Calculated properties

| Crystal | Space group | Functional | Result |
|---|---|---|---|
| CaFe2In3 | Cmcm | DFT (r2SCAN) | formation energy -0.03 eV per atom |
| tetragonal ordered Ca4Sb0.5As2.5 | I-4 | r2SCAN+rVV10 | formation energy -1.30 eV per atom |
| tetragonal Zn2Pd2Mg | P4/mbm | DFT (r2SCAN) | width of hyperbolic range 0.00 eV; mean interband ε2 from 800 to 2500 nm 22 |
| tetragonal RuTiZr | P4/nmm | DFT (r2SCAN) | mean Bader basin volume (Zr) 16.6 Å³; mean Bader basin volume (Ti) 12.0 Å³; mean Bader basin volume (Ru) 22.4 Å³ |